Simulation summary

Compound & Space group & Case & Functional & Remark & net magnetic moment of the simulation cell (spin only) [μ_B] & Largest local magnetic moment (spin contribution) [μ_B] \\
\hline
monoclinic Mg$_{3}$S$_{2}$Se & Cc & neutral Mg vacancy (site 3 of 3), 48-atom simulation cell & r2SCAN+rVV10 & - & 2 & 0.479 \\
tetragonal CuIn$_{5}$S$_{4}$Se$_{4}$ & P$\bar{4}$2m & neutral Se-on-In antisite defect (next to 4 Se), 28-atom simulation cell & LDA & doubtful & 0.325 & 0.090 \\
tetragonal CaCu$_{2}$O$_{2}$ & I4$_{1}$/amd & Co replacing Cu, 25% Co-doped & GGA-PBEsol & - & 2 & 1.651 \\
rhombohedral Sr$_{2}$SnI$_{6}$ & R$\bar{3}$m & neutral H interstitial defect, 36-atom simulation cell & LDA & - & 1 & 0.454 \\
orthorhombic zinc tantalate (ZnTa$_{2}$O$_{6}$) & Imm2 & N replacing O (site 2 of 3), site fraction 1/24 & vdW-DF-cx & - & 1 & 0.728 \\
rhombohedral Na$_{2}$SrSnCl$_{6}$ & R3 & neutral Cl vacancy (site 1 of 2), 30-atom simulation cell & r2SCAN+rVV10 & - & 1 & 0.303 \\
orthorhombic Ba$_{4}$SeTe$_{3}$ & Pmmm & As replacing Te (site 2 of 2), site fraction 1/12 & GGA-PBEsol & - & 1 & 0.507 \\
monoclinic In$_{4}$Ga$_{3}$Sb$_{7}$ & Cm & neutral Sb-on-Ga antisite defect (site 1 of 3), 42-atom simulation cell & HSE06 & doubtful & 0.500 & 0.084 \\